Crystal & Case & Functional & Remark & Result \\
\hline
CH$_3$CH(CH$_3$)O + N$_2$H$_4$ → CH$_3$CH(CH$_3$)OH + NH$_2$NH reaction with all species adsorbed on N/Ti-terminated TiN(100) & - & harmonic transition-state theory on RPBE//rev-vdW-DF2 & - & log10 of the reverse reaction rate per site in s⁻¹ at unit coverages and 300 °C 12.2 \\
RuCpEt(CO)2 adsorbed on β-Si3N4(0001) with 6.0 NH2 and 6.0 NH per nm² & molecular adsorption, coverage 0.67 nm⁻² & r2SCAN+rVV10 & not checked against measurements & E$_{slab}$+ads − E$_{slab}$ − E$_{ads}$,free -0.62 eV \\
bixbyite indium sesquioxide & Al in an interstitial position (Al$_{\mathrm{i}}$), q = +3, n$_{def}$ = 1 × 10²⁰ cm⁻³, no scattering by free carriers & PBEsol (partly with r2SCAN force constants) + T-matrix and Boltzmann transport & the same calculation in r2SCAN missed its lab check on dopants that give free carriers; the defect's scattering is probably a little low & avg. phonon-defect scattering rate (ΔIFC only, f = 0.5 THz) 0.29 ns⁻¹; avg. phonon-defect scattering rate (ΔIFC only, f = 1 THz) 6.8 ns⁻¹; avg. phonon-defect scattering rate (ΔIFC only, f = 1.5 THz) 69 ns⁻¹; avg. phonon-defect scattering rate (ΔIFC only, f = 2 THz) 99 ns⁻¹; avg. phonon-defect scattering rate (ΔIFC only, f = 3 THz) 140 ns⁻¹; avg. phonon-defect scattering rate (ΔIFC only, f = 4 THz) 140 ns⁻¹ \\
monoclinic β-Ga$_2$O$_3$ (C2/m) with 2.5% of the Ga atoms replaced by W (9.5×10²⁰ cm⁻³) & ordered neutral dopants, site CN = 6 (O neighbors), undoped-host lattice (r2SCAN), w/o SOC & r²SCAN & not checked against measurements; dopant states pin the Fermi level, so the carrier count is an estimate & electron–dopant scattering potential (rms matrix element × cell volume) for states 0.67 Å⁻¹ apart and 1.19 eV from the band edge 26 eV Å³ \\
ferroelectric LN & Zr at the Nb position (ZrNb) & DD-RSH-CAM & less sure for a partly filled d or f shell; this method missed its lab check & trap level E$_t$ − E$_v$ (+3/-1) 2.00 eV; trap depth E$_c$ − E$_t$ (+3/-1) 4.30 eV \\
reaction SeF$_3$(g) + e⁻ → SeF$_2$⁺(g) + F⁻(g) + e⁻ & - & B2GP-PLYP-D3(BJ)//ωB97X-D3(BJ) & not checked against measurements & thermodynamic threshold energy at 0 K 9.11 eV \\
NdGaO$_3$ with the ilmenite structure & relaxed to zero stress, R-3 symmetry & r2SCAN+rVV10 & not checked against measurements; the ilmenite-type cell's phonons weren't tested & smallest unit-cell parameter 5.429 angstrom; middle lattice parameter 5.429 angstrom; longest lattice parameter 14.902 angstrom; unit-cell volume per formula unit (V/Z) 63.41 Å^3; largest atomic shift from an ideal position 0.15 angstrom \\
gas-phase dissociation PMe2(NHMe) → PMe2 + NHMe & - & B2GP-PLYP-D3(BJ)//ωB97X-D3(BJ) & not checked against measurements & BDE(0 K) 3.14 eV \\
otherwise H-covered Si(111) & band of the antisymmetric deformation of GeH3 bonded to Si (2 modes per cell) at the reacting site after the step GeH4(g) → GeH3* + H* (at two neighbouring top atoms (bare Si and bare Si)), 1.2 nm² cell & PBEsol & not checked against measurements; the product may have lower forms & IR band intensity per simulation cell (electric field along the surface normal) 0.1 km/mol \\
fcc-Rh(111)/O/fcc-Rh(111) with an interfacial O areal density of 7.1 nm⁻² & stack order bottom → top, close-packed atomic rows parallel, both electrodes aligned & PBEsol & the same calculation in r2SCAN missed its lab check; an idealized interface; a lower structure may exist & work of separation for the easiest cleavage plane 2.63 J/m^2 \\
amorphous Al2O3 on amorphous InGaZn4O7 & Zn atom (bonded to 4 O at 1.89 to 2.07 Å and 1 Zn at 2.70 Å; 3.2 Å from the defect's centre; 4.4 Å into the amorphous InGaZn4O7 from the interface) at C on O's site with added H (charge +3; 1.8 Å into the amorphous InGaZn4O7 from the interface) in a stack & r2SCAN ΔSCF on HSE06 geometries & atoms' shifts narrowly missed their lab check; one small model of the interface; includes a wider rearrangement of the stack; a lower structure may be missing & core-level shift (CLS) of Zn 2p from its mean binding energy inside the pristine (defect-free) amorphous InGaZn$_4$O$_7$ 0.89 eV \\
amorphous InGaZnO$_4$ (a-InGaZnO$_4$) & O atom (bonded to 3 In and 1 Zn at 2.13 to 2.18 Å), melt-quench model no. 1, without defects & r²SCAN & such values missed their lab check; a learned potential made the glass & ¹⁷O QCC (C_Q) 2.53 MHz; EFG tensor asymmetry 0.69 \\
a-InGaZnO (In:Ga:Zn = 1:1:2) & O atom (bonded to 1 In and 3 Zn; 3.28 Å from the defect) at an O vacancy (charge 0; the missing O was bonded to 2 In and 2 Zn; nearest metals Zn at 1.7 Å, In at 2.0 Å, In at 2.1 Å, Zn at 2.4 Å and In at 3.2 Å) & r²SCAN & not checked against measurements; a learned potential made the glass; with the core hole its sign may differ & ΔE$_B$(O 1s, initial state) with respect to the pristine-film O average 0.42 eV; initial-state oxygen 1s core-electron binding energy minus that of the same atom without the defect 0.09 eV \\
sphalerite-structure Al$_{0.67}$Sc$_{0.33}$N:In (8.33 at.% of cations) & no applied stress, one SQS realization with cell contents Al$_{28}$Sc$_{16}$In$_4$N$_{48}$ & HSE06 on r2SCAN+rVV10 geometries & not checked against measurements & VBM relative to wurtzite, aligned at the anions -0.16 eV; conduction band minimum relative to that of the wurtzite phase, anion-aligned -0.47 eV \\
amorphous HfO2 between W(110) electrodes with 6.2 more O per nm² & W atom (bonded to 3 O at 2.06 to 2.27 Å and 5 W at 2.65 to 3.13 Å; in the electrode's outer plane) in a stack & LAK ΔSCF on r2SCAN geometries & atoms' shifts narrowly missed their lab check; one small model of the interface; the stack has a lower, rebuilt form & W 4f7/2 binding energy relative to the Fermi level, calibrated to one measured line 31.67 eV; W 4f chemical shift from the mean binding energy in the electrode interior 0.51 eV \\
single Cu atom on free-standing ML 1H-MoS$_2$ with a pair of nearest-neighbour vacant S columns & - & rev-vdW-DF2 on r2SCAN+rVV10 geometries & the same calculation in r2SCAN+rVV10 missed its lab check; a lower state that displaces an atom of the sheet isn't counted & binding strength at the deepest site, measured from the isolated atom (positive if bound) 3.06 eV; ΔE$_{min}$ (ref. adatom on pristine sheet) -1.71 eV \\